DFT results

Calculations on the (11-20) surface of SrPtSb (P-6m2) (6.8 Å film) with PBEsol yield an average DOS within approximately ±0.2 eV of the Fermi level of 0.772 states/eV per atom.
With r2SCAN, we obtain for a substitutional Ti impurity at the Si site (Ti_Si) in hexagonal tungsten silicide (P6_222) (site fraction 1/18) a computed E_gap (HOMO-LUMO) of 0.000 eV.
With PBEsol, we obtain for the neutral Sn vacancy (V_Sn) (site 1 of 2) in ScAgSn2Se4 (P2/m) (32-atom simulation cell, with respect to the elemental phases) a formation enthalpy of -0.39 eV.
With PBEsol, we obtain for a substitutional Cd impurity at the In site (Cd_In) (site 1 of 2) in Sc12In3Sn (P4/mmm) (site fraction 1/6) an average DOS within approximately ±0.4 eV of the Fermi level of 1.461 states/eV per atom.
With r2SCAN, we obtain for ordered CdSe0.5Te0.5 (P4/nmm) a lattice parameter a of 4.176 Å, a cell length c of 11.81 Å, a mass per unit volume of 6.956 g/cm³, an average distance from each atom to its closest neighbor of 2.829 Å and a shortest interatomic contact of 2.765 Å.
Calculations on OsSi2 (Cmce) with PET-OMat-S (machine-learned potential) yield a ΔHf of -0.43 eV per atom. Experimentally, OsSi2 (Cmce) has a formation enthalpy of -114.7 kJ/mol, or -0.3963 eV/atom.
Calculations on a (110)-oriented TaPt2 surface (I4/mmm) (7.2 Å thick film) with r²SCAN+SOC yield a WF of 4.90 eV.
Calculations on a (110)-oriented Pt3Ni7 surface (Pmm2) (8.4 Å thick film) with HISS (remark: doubtful: the cells may be in different spin or electronic states, so their differences needn't come from the stated change) yield an average DOS within approximately ±0.2 eV of the Fermi level of 0.206 states/eV per atom, an electron spin polarization in an energy window around EF of 3.20 % and a maximum atom-resolved spin moment of 1.486 Bohr magnetons.